First-principles data

Within HSE06, Zr<sub>2</sub>Sc<sub>16</sub>As<sub>6</sub>P<sub>9</sub>S<sub>3</sub> in P1 (dopants on mutually distant sites) (remark: doubtful: it includes the strain energy of another functional's geometry) is found to have a pair interaction energy E<sub>int</sub> (negative values indicate attraction) of -0.099 eV.
Mg<sub>7</sub>PTe<sub>8</sub> in Cm (dopants on mutually distant sites) was studied in PBEsol+SOC (remark: doubtful: it includes the strain energy of another functional's geometry), where its pair interaction energy E<sub>int</sub> (negative values indicate attraction) equals -0.297 eV.